DFT-HSE06 predicts that B$_{19}$N$_{19}$S$_{7}$Sb$_{14}$Te$_{14}$ (space group P3) has a computed lowest direct bandgap of 1.25 eV and a computed band gap including spin-orbit coupling of 0.82 eV.
HSEsol gives CK$_{3}$NaO$_{3}$SSe (space group P3) a computed lowest direct bandgap of 2.92 eV, a computed band gap including spin-orbit coupling of 2.84 eV, a ρ of 2.36 g cm⁻³ and an energy above the convex hull of competing phases of 39 meV/atom.